Computed values

Compound; Case; Functional; Remark; C_Q (e²qQ/h) of ¹¹⁵In [MHz]; Electric field gradient asymmetry parameter
indium zinc oxide (amorphous, 2 In per 1 Zn); "In atom (neighbours O at 2.06, 2.10, 2.11, 2.17 and 2.19 Å; nearest metal Zn at 3.17 Å; 2.39 Å from the defect) at an O vacancy (charge +2; the missing O was bonded to 2 In and 1 Zn; nearest metals In at 2.4 Å, Zn at 2.6 Å, In at 2.8 Å, In at 3.0 Å and In at 3.1 Å)"; LAK on r2SCAN geometries; "such values missed their lab check, which had only other elements; a learned potential made the glass; the sign means little, as η is near 1"; -244; 0.92